We ran HSE on trigonal Ta₄W₅ in P3̄m1 and found that its volume is 16.7 Å³ per atom.
When monoclinic Ba₂SrWO₆ in C2/m is calculated with PET-OMAD-S+D3(BJ) (machine-learned potential), the volume is 15.3 Å³ per atom.